Computed values

A (110) film of V4WRu (about 8 Å thick, with Fe for the outermost Ru) was studied in DFT (PBEsol), where its density of states within about 0.2 eV of the Fermi level equals 0.996 states/eV per atom.
tetragonal YSc$_{2}$Ni$_{3}$(110) surface (P4/mmm) (d$_{slab}$ = 4.5 Å) was studied in HSE12s, where its density of states within about 0.2 eV of the Fermi level equals 0.649 states/eV per atom.
tetragonal BaScAu(100) surface (P4/nmm) (d$_{slab}$ = 14.5 Å) was studied in HSE12s+SOC, where its density of states within about 0.2 eV of the Fermi level equals 0.917 states/eV per atom.
cubic TiMnRuAl(110) surface (F$\bar{4}$3m) (d$_{slab}$ = 4.2 Å) was studied in DFT (PBEsol) (remark: doubtful), where its density of states within about 0.2 eV of the Fermi level equals 0.735 states/eV per atom, its spin polarisation near the Fermi level equals -35.37 % and its largest spin moment on one atom equals 2.890 μB.
Within DFT-LDA, tetragonal SrIrPdGa$_{2}$(100) surface (P4/nmm) (d$_{slab}$ = 4.3 Å) (remark: doubtful) is found to have a density of states within about 0.2 eV of the Fermi level of 0.516 states/eV per atom.
Within r2SCAN+rVV10, the (11-20) surface of LaNiCu2 (R3m) (4.1 Å film) is found to have a density of states within about 0.2 eV of the Fermi level of 0.566 states/eV per atom.
rhombohedral PtPd$_{2}$Ge$_{4}$ (R$\bar{3}$m) was studied in r2SCAN meta-GGA, where its density of states within about 0.2 eV of the Fermi level equals 0.337 states/eV per atom.
monoclinic Ba$_{3}$Ag$_{2}$Sn$_{2}$(010) surface (C2/m) (d$_{slab}$ = 9.9 Å) was studied in HSE06 hybrid DFT, where its density of states within about 0.2 eV of the Fermi level equals 0.473 states/eV per atom.